At the SCAN+rVV10 level, HgAu₂SiS₃Te (Cm, monoclinic) (+2.25% biaxial strain in the (001) plane, other dimensions held) shows a strain-induced change in total energy of 4.991 meV per atom and an average in-plane stress (tensile positive) of 1.405 GPa. At the vdW-DF3-opt1 level, ZrAuZn2 (F-43m) shows a density of electronic states g(E) within roughly 0.2 eV on either side of the Fermi level of 0.360 states/eV per atom and an average Fermi velocity of 6.317 10⁵ m/s. According to SOGGA11, WZn₂MgP₄ (I-42m, tetragonal) has a volume per atom of 21.6 Å³/atom. At the HSE06 hybrid DFT level, MnK₂H₅ (P4/mmm, tetragonal) (remark: not the ground state; doubtful) shows a calculated band gap of 1.28 eV. At the HSE12s level, ZrHfRu (I4mm) shows a calculated band gap of 0.00 eV. At the HSE06 hybrid DFT level, Co₂SrGe₂ (I4/mmm, tetragonal) (on the lattice of SrRu2Ge2) shows a calculated band gap of 0.00 eV. At the DFT (PBEsol) level, Pd₃Ni₂CoFe₆ (C2/m, monoclinic) shows a mass per unit volume of 9.534 g/cm³, an average nearest-neighbor distance of 2.558 angstrom, a unit cell dimension a of 7.287 angstrom, a b-axis length of 7.237 angstrom, a lattice parameter c of 5.764 angstrom and an angle between the a and c axes of the conventional cell of 107.8 °. At the DFT (PBEsol) level, NiPt₂Si₆ (P-3m1, trigonal) shows a ρ(300 K) of 20.7 micro-ohm cm. According to CHGNet 0.3.0 (machine-learned potential), Ru₂La₂GeSi (P4mm, tetragonal) (at 4 GPa) (remark: without LO-TO splitting) has a maximum zone-center phonon frequency (no LO-TO splitting) of 254 cm-1. At the PET-OMat-S (machine-learned potential) level, Zn₃Ni₂Co (P4/mmm, tetragonal) shows a G_VRH of 46.46 GPa, a VRH Young's modulus of 126.4 GPa, a C11 of 163.3 GPa, a C12 of 152.1 GPa, a C13 of 136.3 GPa and a C33 of 181.7 GPa. At the BEEF-vdW level, Ru₂Ni₂LaBaGe₄ (C222, orthorhombic) shows a formation energy of -0.50 eV per atom. According to DD-RSH-CAM, K₂GeF₂Cl₄ (I4/mmm, tetragonal) has a calculated band gap of 7.16 eV. According to mBEEF, CsRbLi2Se2 (P4mm) has a volume per atom of 28.1 Å³/atom. At the DFT (PBEsol) level, TlAgGeF₆ (P312, trigonal) shows a G_VRH of 5.87 GPa, a VRH Young's modulus of 16.37 GPa, a C11 of 50.40 GPa, a C12 of 43.02 GPa and a C13 of 17.10 GPa. According to HSE06 hybrid DFT, SrLiAs (P4/nmm, tetragonal) (remark: without LO-TO splitting) has a maximum zone-center phonon frequency (no LO-TO splitting) of 393 cm-1. At the DFT (PBEsol) level, Al₂ScGaN₄ (Cm, monoclinic) (remark: without LO-TO splitting) shows a maximum zone-center phonon frequency (no LO-TO splitting) of 709 cm-1. At the r2SCAN meta-GGA level, Mg2Zn2S3Te (R3m) (+1.5% biaxial strain in the (0001) plane, other dimensions held) (remark: without LO-TO splitting) shows a maximum zone-center phonon frequency (no LO-TO splitting) of 384 cm-1. At the r2SCAN+rVV10 level, Zn₅Au (P-62m, hexagonal) (-0.5% biaxial strain in the (0001) plane) shows a density of electronic states g(E) within roughly 0.2 eV on either side of the Fermi level of 0.162 states/eV per atom, a strain-induced change in total energy of 0.549 meV per atom and an average in-plane stress (tensile positive) of -1.088 GPa. At the HISS level, Zn₂RuY₃ (P4/mmm, tetragonal) shows a min. optical phonon freq. at Γ (imag. as negative) of 82.49 cm-1. At the PET-OMAD-S (machine-learned potential) level, Sn₄Sr₂SbAs₃ (Cm, monoclinic) shows a G_VRH of 28.86 GPa, a VRH Young's modulus of 70.27 GPa, a maximum phonon frequency at Γ (simulation cell) of 174.9 cm-1, a ΔH_mix relative to SrSn₂Sb₂ (R-3m) and SrSn₂As₂ (R-3m) of 8.680 meV per atom, a νH of 0.218 and an aggregate compressional wave velocity VP of 3.689 km s⁻¹. According to DFT (PBEsol), Lu2AlSi2 (Immm) has a λep of 0.355 and an electron MFP at 300 K of 7.887 nm. At the r2SCAN meta-GGA level, ScSbTe (P4/nmm) (on the lattice of ScSbSe) shows a bulk resistivity × MFP, c direction of 78.37 10⁻¹⁶ Ω m². According to HSE06 hybrid DFT, Ga₅N₃PAs (Imm2, orthorhombic) has a volume per atom of 14.9 Å³/atom. At the BLYP level, AlAgPtW (F-43m, cubic) shows a volume per atom of 16.6 Å³/atom. At the DFT-LDA level, SrPdCu4 (F-43m) shows a density of electronic states g(E) within roughly 0.2 eV on either side of the Fermi level of 0.232 states/eV per atom. At the SOGGA level, Cu₂PtZr (Cmcm, orthorhombic) shows a formation energy of -0.46 eV per atom. At the r2SCAN meta-GGA level, AlPtSr₂ (R3m, rhombohedral) (+2% uniaxial strain along [11-20]) shows a min. optical phonon freq. at Γ (imag. as negative) of 67.33 cm-1. When unstrained In2Te3 (sphalerite, high-temperature, F-43m) is measured, the band gap is 1.0 eV (298 K, approximate). According to MVS, In₂Te₃ (indium(III) telluride) (R-3c, rhombohedral) (on the lattice of Sc2Te3) has a calculated band gap of 0.52 eV. According to DFT (PBEsol), Y₂LuLaO₆ (Pm, monoclinic) (-1% uniaxial strain along [100]) has a min. optical phonon freq. at Γ (imag. as negative) of 81.26 cm-1, a mean electronic dielectric constant ε∞ of 4.663 and a mean long-wavelength refractive index of 2.159. According to PET-OMAD-S (machine-learned potential), PdSrO₃ (C2/m, monoclinic) (+2% biaxial strain in the (010) plane) has a volume per atom of 13.7 Å³/atom. According to TPSS, PtCaGeSi₂ (Fmm2, orthorhombic) has a density of electronic states g(E) within roughly 0.4 eV on either side of the Fermi level of 0.294 states/eV per atom. According to rev-vdW-DF2, TiZrHf₄N₄ (P2/m, monoclinic) has a density of electronic states g(E) within roughly 0.4 eV on either side of the Fermi level of 0.487 states/eV per atom.